DFT results

formula; symmetry; theory; result
ScV6Ge4Sb2; No. 191; DFT-r2SCAN; "density 7.03 g/cm³; energy above competing phases 108 meV/atom; cohesive energy 4.43 eV/atom; states at Fermi level 0.74 per eV per atom"
AcPt2Tl; P63/mmc; DFT-r2SCAN; magnetic moment 0.00 μB/atom
Ca3Ni5Ga; Imma; DFT-r2SCAN; formation energy -0.20 eV/atom
MoNiSi; P-62m; DFT-r2SCAN; volume 12.6 Å³/atom
K2Te7; No. 167; DFT-HSE06; calculated band gap 0.77 eV
MgBe2N2; No. 164; r²SCANh; formation energy -1.23 eV/atom
Ta2NbS6; P63/mcm; DFT-PBE; volume 22.6 Å³/atom
GdIn; No. 123; DFT-r2SCAN; formation energy -0.61 eV/atom